{"formula": "monoclinic HfO2", "case": "defect pair of hydrogen in an interstitial position and nitrogen at the oxygen position, 3-fold Hf-coordinated O site, mean distance 2.08 Å, total magnetic moment 0 μB for q = +2 and 1 μB for q = +1", "xc": "HISS", "remark": "a lower electronic state was found; one charge is never the lowest (negative U); one vibration describes it poorly; such values missed their lab check", "S_HR in charge state +2, from the geometry of charge state +1": 43, "effective vibrational energy ħΩ of the charge +2 state along the +2/+1 configuration coordinate [meV]": 84, "S_HR in charge state +1, from the geometry of charge state +2": 110, "effective vibrational energy ħΩ of the charge +1 state along the +2/+1 configuration coordinate [meV]": 34}
{"formula": "alpha-quartz SiO2", "sg": "P3221", "case": "Mg on Si's site next to interstitial H, net spin 0 μB at charge +1 and 1 μB at charge 0, in a metastable form at charge +1", "xc": "DFT (r2SCAN)", "remark": "it has rearranged away from the named sites; one vibration describes it poorly; from an extrapolated curve; such values missed their lab check", "S_HR in charge state +1, from the geometry of charge state 0": 43}